Simulation summary

BaCoTe2O8 (C2/m) / r²SCAN / effective mass of electrons 0.52 m₀
Ba2H3Br (P-3m1, no. 164), O substituting for H (12-fold site), 8.33% O substitution / GGA-PBEsol (remark: doubtful: the moment doesn't fit the electron count, so bands are partly filled on this k-mesh) / total spin moment m_s of the cell 0.556 μB / max. atomic spin moment m_s 0.079 μB